First-principles data

DFT-r2SCAN run on rhombohedral O12 Sb1 Y6(145̄0) surface (No. 148), 2 O termination above Y₆SbO₈ finished: surface energy σ = 1.24 J/m2
r²SCAN+rVV10 run on orthorhombic SnSO₄ (tin(II) sulfate) (No. 62), (100) surface plane, O (out of SO) termination above S (out of SO) and 2 O finished: surface energy σ = 0.43 J/m2
DFT-r2SCAN run on CuAu-type NiPt(001) surface, a half layer of Ni termination above Pt finished: surface energy σ = 2.37 J/m2
r²SCAN+rVV10 run on tetragonal VTe (vanadium monotelluride) (No. 129), (001) surface plane, Te termination above 2 V finished: surface energy σ = 0.18 J/m2
DFT-r2SCAN run on BaZn13 (Fm-3c), (100) surface, ending in half a plane of Ba over 2 Zn finished: surface energy σ = 1.08 J/m2
r²SCAN+rVV10 run on monoclinic Sb1 Se6 Te2(201̄) surface (No. 12), 3 Se termination above SbTe₂ finished: surface energy σ = 0.17 J/m2
DFT-r2SCAN run on orthorhombic NiGe₂ (nickel digermanide) (No. 64), (100) surface plane, a half layer of Ge termination above Ni finished: surface energy σ = 1.23 J/m2
r²SCAN+U run on ZnFeAlO4 (Imma), (110) surface, ending in half a plane of Zn over FeAlO4 finished: surface energy σ = 1.35 J/m2
r²SCAN+rVV10 run on tetragonal In2 S2 Se1(110) surface (No. 109), In termination above a half layer of S and Se finished: surface energy σ = 0.57 J/m2
r²SCAN+rVV10 run on tetragonal Cu1 Ga1 Hg2 Te4(001) surface (No. 121), a half layer of Hg termination above 2 Te finished: surface energy σ = 0.32 J/m2
DFT-r2SCAN run on orthorhombic Ru4 Si3(100) surface (No. 62), Ru (out of Ru₂Si₂) termination above RuSi (out of Ru₃Si), 2 Ru (out of Ru₃Si), Si, RuSi₂ (out of Ru₂Si₂) and Si finished: surface energy σ = 2.51 J/m2
DFT-r2SCAN run on tetragonal Mo1 Ni4(121) surface (No. 87), Mo1 Ni4 termination above Mo1 Ni4 finished: surface energy σ = 2.50 J/m2